formula; symmetry; system; method; remark; adsorption energy per O atom (against ½ O2, negative if bound, without zero-point energy) [eV]
Ru; P63/mmc; free-standing 1.07 nm thick (0001) film, 5 atomic layers, with 7.9 O atoms/nm² adsorbed in an ordered layer on the top face; RPBE on rescaled r2SCAN geometries; not checked against measurements; -2.42
Cu; Fm-3m; free-standing 0.62 nm thick (111) film, 3 atomic layers, with 9 O atoms/nm² adsorbed in an ordered layer on the top face; RPBE on rescaled r2SCAN geometries; not checked against measurements; -0.70
ruthenium aluminide (RuAl); Pm-3m; freestanding 0.78-nm-thick (111)-oriented thin film, 9-atomic-layer slab, Al termination on both surfaces, ordered O overlayer adsorbed on the upper one at a coverage of 6.5 atoms/nm²; PBEsol on rescaled r2SCAN geometries; not checked against measurements; -2.75